Calculations on ullmannite-type IrSbSe [P213] with r²SCAN yield a ρ$_{calc}$ of 10.80 g/cm3, a decomposition energy ΔE$_d$ (compound minus competing phases) of -120 meV/atom and an energy of cohesion of 4.61 eV/atom. Experiment gives IrSbSe (P213) a density of 11.04 g/cm³ (pyrite type, 298 K, ordered, X-ray density).

Calculations on BaSrSn [Pnma, No. 62] with r²SCAN yield a ρ$_{calc}$ of 4.58 g/cm3, a decomposition energy ΔE$_d$ (compound minus competing phases) of -23 meV/atom and an energy of cohesion of 3.16 eV/atom.

With r²SCAN, we obtain for CrVWO$_6$ [P4$_2$nm, No. 102] a ρ$_{calc}$ of 6.77 g/cm3, a decomposition energy ΔE$_d$ (compound minus competing phases) of -2 meV/atom and an energy of cohesion of 6.16 eV/atom.

With r2SCAN+rVV10, we obtain for LiLa$_3$Y$_3$Al$_3$Se$_{14}$ [P1, No. 1] a ρ$_{calc}$ of 5.22 g/cm3, a decomposition energy ΔE$_d$ (compound minus competing phases) of 90 meV/atom and an energy of cohesion of 4.95 eV/atom.